Calculated properties

clean (-111) face of ZrO2 in the monoclinic phase, surface Zr atom (bonded to 6 O, and to I of the adsorbate; 1.3 Å below the adsorbate-free surface's top heavy atom; one of 3 alike) beside reacted SiH2I2 (split into H2ISi (on O and Zr) and I (on Zr)), adsorbate coverage of 0.75 per nm²
functional: r2SCAN ΔSCF on r2SCAN+rVV10 geometries
remark: its lab check passed, but had no case like this; other products may be lower; less sure for a transition metal in a compound
core-level Zr 3d5/2 binding-energy shift (relative to the substrate's own line): -0.04 eV
initial-state part of the Zr 3d5/2 shift (relative to the substrate's own line): 0.06 eV
final-state (screening) part of the Zr 3d5/2 shift (relative to the substrate's own line): -0.10 eV